Calculated properties

We ran LDA on Bi_Te (next to 3 Cd and 1 Zn) in Cd₃ZnSeTe₃ [Pmm2, No. 25] (1 of 12 replaced) (remark: doubtful) and found that its total spin moment per cell is 0.000 Bohr magnetons and its largest on-site spin moment is 0.000 Bohr magnetons.
We ran BLYP on Ge_N in Zr₂N₂Se [P6₃/mmc, No. 194] (1 of 16 replaced) (remark: doubtful: the moment doesn't fit the electron count, so bands are partly filled on this k-mesh) and found that its total spin moment per cell is 0.710 Bohr magnetons and its largest on-site spin moment is 0.152 Bohr magnetons.
We ran r2SCAN on V_As⁰ (next to 3 Al and 1 In) in InAl₃P₂As₂ [P3m1, No. 156] (72-atom supercell) (remark: doubtful: the moment doesn't fit the electron count, so bands are partly filled on this k-mesh) and found that its total spin moment per cell is 0.750 Bohr magnetons and its largest on-site spin moment is 0.077 Bohr magnetons.
We ran TASK on N substituting for O (site 1 of 6) in KNaNb2O6 [Pm] (1 in 24) and found that its total spin moment per cell is 0.996 Bohr magnetons and its largest on-site spin moment is 0.607 Bohr magnetons.
When Ce_Ca in fluorite calcium difluoride (1 of 8 replaced) is calculated with PBEsol, the total spin moment per cell is 1.926 Bohr magnetons and the largest on-site spin moment is 1.295 Bohr magnetons.
When Cuᵢ⁰ in MnSb₄Se₇ [C2/m, No. 12] (36-atom supercell) is calculated with r2SCAN (remark: not the ground state; doubtful: the moment doesn't fit the electron count, so bands are partly filled on this k-mesh), the total spin moment per cell is 14.25 Bohr magnetons and the largest on-site spin moment is 4.499 Bohr magnetons.
When Re_Sr (8-fold site) in strontium hafnium oxide [Cmcm, No. 63] (1 of 8 replaced) is calculated with PBEsol+SOC (remark: doubtful), the total spin moment per cell is 2.795 Bohr magnetons, the largest on-site spin moment is 2.310 Bohr magnetons and the largest single-atom μ_orb (magnitude) is 0.130 Bohr magnetons.
We ran PBEsol on Cl_As in chalcopyrite magnesium silicon arsenide [I4̄2d, No. 122] (x_Cl = 3.12%) (remark: doubtful: the cell's symmetry or starting geometry may have kept it from a lower structure) and found that its total spin moment per cell is 1.996 Bohr magnetons and its largest on-site spin moment is 0.257 Bohr magnetons.
We ran r2SCAN on Zn_V in zircon-type scandium orthovanadate (1 of 6 replaced) and found that its total spin moment per cell is 3 Bohr magnetons and its largest on-site spin moment is 0.583 Bohr magnetons.
We ran LDA on Ge_W in 2H-tungsten(IV) selenide (1 of 18 replaced) (remark: doubtful: the moment doesn't fit the electron count, so bands are partly filled on this k-mesh) and found that its total spin moment per cell is 0.898 Bohr magnetons and its largest on-site spin moment is 0.084 Bohr magnetons.
When O_N in orthorhombic potassium cyanide [Pmmn, No. 59] (1 of 8 replaced) is calculated with v2-sregTM, the total spin moment per cell is 1.012 Bohr magnetons and the largest on-site spin moment is 0.284 Bohr magnetons.
We ran r2SCAN on Cl_O (site 1 of 2) in NaCoNi₂O₆ [C2/m, No. 12] (1 of 30 replaced) (remark: doubtful: the cell isn't fully relaxed) and found that its total spin moment per cell is 1 Bohr magnetons and its largest on-site spin moment is 0.807 Bohr magnetons.
We ran r2SCAN+rVV10 on Zn_Ge in orthorhombic copper metagermanate (1 of 8 replaced) (remark: not the ground state) and found that its total spin moment per cell is 6 Bohr magnetons and its largest on-site spin moment is 0.685 Bohr magnetons.
When Al_Sn in SnZrCl₆ [R3̄, No. 148] (1 of 4 replaced) is calculated with r2SCAN, the total spin moment per cell is 1 Bohr magnetons and the largest on-site spin moment is 0.163 Bohr magnetons.
When a neutral P vacancy (site 2 of 3) in Al7P3As3Sb [Imm2] (28-atom cell) is calculated with TPSS (remark: doubtful), the total spin moment per cell is 0.092 Bohr magnetons and the largest on-site spin moment is 0.007 Bohr magnetons.
When Ru_Al in 2H delafossite copper(I) aluminate (x_Ru = 12.5%) is calculated with PBEsol, the total spin moment per cell is 1 Bohr magnetons and the largest on-site spin moment is 0.618 Bohr magnetons.
We ran r2SCAN on Ag_Ge in pyrite-type GeN₂ (1 of 16 replaced) and found that its total spin moment per cell is 0.999 Bohr magnetons and its largest on-site spin moment is 0.304 Bohr magnetons.
When Na_Y in fergusonite-type yttrium vanadate (1 of 4 replaced) is calculated with LAK (remark: doubtful: the moment doesn't fit the electron count, so bands are partly filled on this k-mesh), the total spin moment per cell is 0.640 Bohr magnetons and the largest on-site spin moment is 0.132 Bohr magnetons.
When As substituting for Se (next to 1 La, 3 Na and 2 Y) in Na2LaYSe4 [P2/m] (1 in 16) is calculated with r2SCAN+D3(BJ), the total spin moment per cell is 1 Bohr magnetons and the largest on-site spin moment is 0.531 Bohr magnetons.
We ran LDA on Fe_Ga (site 1 of 3) in InGa₂As₃ [Pmm2, No. 25] (1 of 8 replaced) (remark: doubtful: the moment doesn't fit the electron count, so bands are partly filled on this k-mesh) and found that its total spin moment per cell is 4.102 Bohr magnetons and its largest on-site spin moment is 2.981 Bohr magnetons.
We ran vdW-DF on Fe_Al in chalcopyrite copper aluminum sulfide (1 of 8 replaced) and found that its total spin moment per cell is 5 Bohr magnetons and its largest on-site spin moment is 3.441 Bohr magnetons.
When P_S (4-fold site) in LaScNiS₃ [P2₁/m, No. 11] (1 of 12 replaced) is calculated with r2SCAN+rVV10 (remark: doubtful: the moment doesn't fit the electron count, so bands are partly filled on this k-mesh), the total spin moment per cell is 0.702 Bohr magnetons and the largest on-site spin moment is 0.204 Bohr magnetons.
We ran PBEsol on Br_O (5-fold site) in barium monoaluminate [P6₃22, No. 182] (x_Br = 12.5%) and found that its total spin moment per cell is 1 Bohr magnetons and its largest on-site spin moment is 0.069 Bohr magnetons.
We ran PBEsol+D3(BJ) on Mg_Li in lithium indium pyrophosphate [P2₁, No. 4] (1 of 6 replaced) and found that its total spin moment per cell is 1 Bohr magnetons and its largest on-site spin moment is 0.468 Bohr magnetons.
We ran r2SCAN on Fe_V in TiVO₄ [Pmc2₁, No. 26] (1 of 4 replaced) and found that its total spin moment per cell is 6.976 Bohr magnetons and its largest on-site spin moment is 3.872 Bohr magnetons.
We ran AM05+U on Se substituting for Cl (next to 1 Au) in Cs2CuAuCl6 [I4/mmm] (1 in 18) and found that its total spin moment per cell is 1 Bohr magnetons and its largest on-site spin moment is 0.466 Bohr magnetons.
We ran PBEsol on Sb substituting for S (site 1 of 3) in AgCu2PS4 [Pmn21] (1 in 16) (remark: doubtful) and found that its total spin moment per cell is 0.482 Bohr magnetons and its largest on-site spin moment is 0.077 Bohr magnetons.
We ran PBEsol on Ni_Fe in monoclinic iron(III) arsenate [P2₁/c, No. 14] (1 of 8 replaced) (remark: not the ground state; doubtful: a missing or small moment may come from starting with too little spin, or none) and found that its total spin moment per cell is 36 Bohr magnetons.
When Fe_Ta⁰ in barium iron tantalate [Fm3̄m, No. 225] (40-atom supercell) is calculated with MS-B86bl (remark: not the ground state), the total spin moment per cell is 23 Bohr magnetons and the largest on-site spin moment is 4.122 Bohr magnetons.
When Cu substituting for Cd in Fr2CdTe2 [Ibam] (1 in 6) is calculated with r2SCAN, the total spin moment per cell is 1 Bohr magnetons and the largest on-site spin moment is 0.279 Bohr magnetons.
When Cuᵢ⁰ in YGaAl₆N₈ [P4̄2m, No. 111] (32-atom supercell) is calculated with r2SCAN (remark: doubtful), the total spin moment per cell is 0.259 Bohr magnetons and the largest on-site spin moment is 0.009 Bohr magnetons.
When Ag substituting for Ca (site 1 of 3) in breyite (CaSiO3) [P-1] (1 in 6) is calculated with r2SCAN, the total spin moment per cell is 1 Bohr magnetons and the largest on-site spin moment is 0.526 Bohr magnetons.